Calculated properties

Formula & Space group & Case & Theory & Remark & Result \\
\hline
TiCo3 & P63/mmc & (10-10) surface, 10.9 Å film & DFT-r2SCAN & doubtful & net magnetic moment 0.80 μB per atom \\
trigonal Sc$_3$Pt$_2$ & P-3m1, No. 164 & (10-10) surface plane, film 15.7 angstroms in thickness & DFT-r2SCAN & - & work function 3.80 eV \\
tetragonal Co$_3$Ga & I4/mmm, No. 139 & - & DFT-r2SCAN & - & lattice constant a 3.621 Å; lattice constant c 7.056 Å; density 8.848 g/cm³; mean distance to the nearest neighbour 2.528 Å; shortest distance between two atoms 2.528 Å \\
monoclinic ZrTa$_5$Mo$_6$ & C2/m, No. 12 & neutral Ta-on-Mo antisite defect (14-fold site), 24-site supercell & BEEF-vdW & - & density of states within about 0.4 eV of the Fermi level 0.951 states/eV per atom \\
hexagonal LaPd$_3$In$_2$ & P6$_3$/mmc, No. 194 & Cd-on-In substitution, 6.25% Cd doping & r2SCAN+SOC & - & density of states within about 0.4 eV of the Fermi level 0.488 states/eV per atom \\
monoclinic Mg$_2$Zn$_3$SSe$_4$ & Cm, No. 8 & (0 1 0) surface plane, film 6.0 angstroms in thickness & DFT-PBEsol & - & electron affinity 3.53 eV \\
tetragonal Zr$_3$Fe & P4/mmm, No. 123 & (1 1 0) surface plane, film 9.0 angstroms in thickness & MS-B86bl & doubtful: it includes the strain energy of another functional's geometry & surface energy 1.60 J/m² \\
In3Al2PSb4 & R3m & As substituting for Sb (site 2 of 4), 1 in 16 & DFT-HSE06 & - & theoretical widest gap near the Fermi level 0.328 eV; theoretical gap between filled and empty levels 0.328 eV \\
monoclinic Rh$_5$Cu & C2/m, No. 12 & (0 1 0) surface plane, film 3.8 angstroms in thickness & r2SCAN+D3(BJ)-ATM & - & theoretical band gap 0.00 eV \\
tetragonal CsNaPo & P4/nmm, No. 129 & (1 0 0) surface plane, film 8.0 angstroms in thickness & TASK & - & electron affinity 0.50 eV \\
hexagonal Ni$_3$Fe & P6$_3$/mmc, No. 194 & (0001) surface plane, film 8.0 angstroms in thickness & LDA (VWN) & doubtful: it includes the strain energy of another functional's geometry & surface energy 2.56 J/m² \\
rhombohedral InAl$_2$P$_3$ & R3, No. 146 & - & DFT-HSE06 & - & lattice constant a 13.72 Å; lattice constant c 19.53 Å \\
TaNi2Te3 & - & Pd substituting for Ni (9-fold site) in a sheet, 1 in 12 & DFT-PBEsol & - & substitution energy 0.17 eV \\
TaNb2Mo5 & I4/mmm & neutral Mo-on-Nb antisite, 32-atom cell & vdW-DF2 & - & density of states within about 0.4 eV of the Fermi level 0.581 states/eV per atom \\
Ba3In2Bi4 & C2/m & (010) surface, 4.9 Å film & optB88-vdW & - & work function 3.19 eV \\
wolframite indium orthoniobate & - & - & SevenNet-0 (machine-learned potential) & - & shear modulus (Hill average) 51.55 GPa; Young's modulus (Hill average) 139.0 GPa; Poisson's ratio (Hill average) 0.349; longitudinal speed of sound in a polycrystal 6.105 km/s; transverse speed of sound in a polycrystal 2.943 km/s; elastic Debye temperature 422.9 K \\